Calculated properties

[the study of a defect (r2SCAN, against HSE06's band edges, with one trapped carrier's self-interaction removed)] Ag6SiO4(SO4) (I41/amd), interstitial Br: defect formation energy at mid-gap under the most favorable growth conditions = 2.52 eV, formation energy of the interstitial with the Fermi level at midgap, referenced to the pure element = 1.44 eV
[r2SCAN+rVV10] SrGe₂P₂ (P4₂mc, no. 105), (110) slab: surface formation energy = 0.9 J/m2
[r2SCAN] Mg₇Mn(O₂)₈ (R3̄, no. 148) (remark: the magnetic order is undecided): maximum on-site magnetic moment = 4.16 μ_B, magnetisation μ_0M = 0.25 T, min(E_non-FM) − E_FM = -1 meV per magnetic atom
[r2SCAN+rVV10] GeSiTe₃ (P2₁/c, no. 14): magnetization M = 0.0 μ_B/atom
[r2SCAN] FePdSb₆ (iron palladium antimonide) (Pn3̄, no. 201): formation energy = -0.1 eV/atom
[r2SCAN+rVV10] C₂O₃F₂ (P2₁2₁2₁, no. 19): bulk modulus = 12 GPa
[r2SCAN+rVV10] Ba₃Bi₄O₁₂ (barium bismuth oxide) (Im3̄m, no. 229): theoretical electronic band gap = 0.0 eV
[r2SCAN] Ta-Nb-Ru compound Ta₃Nb₂Ru (C2/m, no. 12): formation energy = -0.2 eV/atom
[r2SCAN] Y-Hf-Ir compound Y₃HfIr₄ (P4/mmm, no. 123): bulk modulus = 155 GPa
[r2SCAN+rVV10] CuCd2GaTe4 (I-4) (remark: no self-trapped carrier was found): self-trapping energy of the hole polaron = 0.00 eV
[r2SCAN+U] Ni₂FeO₂(BO₃) ludwigite: theoretical min. direct gap = 1.93 eV
[BEEF-vdW, on RPBE's structures] V-Co compound VCo (Pm3̄m, no. 221), (110) slab: H adsorption energy (BEEF-vdW) = -0.56 eV